| Crystal | Symmetry | Method | Remark | Formation energy per atom [eV per atom] |
|---|---|---|---|---|
| CaNiRuSi2 | I-4m2 | rSCAN | doubtful: it includes the strain energy of another functional's geometry | -0.7 |
| GaCuMo₄ | I422, tetragonal | TM | doubtful: it includes the strain energy of another functional's geometry | 0.1 |
| FeRbSe₂ | I4̄m2, tetragonal | HSE06 | not the ground state; doubtful: it relaxed to a cell whose proportions differ from the given one's by over 8% | -0.8 |
| Pt₆Ti₂HfSr₃ | Cmmm, orthorhombic | AM05 | doubtful: it includes the strain energy of another functional's geometry | -0.7 |
| SrRbAs | P4/nmm, tetragonal | PET-OMat-S (machine-learned potential) | - | -0.8 |
| Mg3RuGa3Ge2 | P-62m | r²SCAN | - | -0.2 |
| CdHfN2 | I41/amd | PET-OMat-S (machine-learned potential) | - | -0.8 |
| PbCaAgLiBr₆ | R3, rhombohedral | rSCAN | doubtful: it includes the strain energy of another functional's geometry | -1.5 |
| FeCo4 | I4/m | SevenNet-0 (machine-learned potential) | - | -0.1 |
| VWO5 | P4/n | rVV10 | - | -2.4 |
| Al₄GeO₈ | C2/m, monoclinic | LDA | doubtful: it includes the strain energy of another functional's geometry | -3.1 |
| Zr₃GeO₈ | P4̄3m, cubic | r²SCAN | - | -3.3 |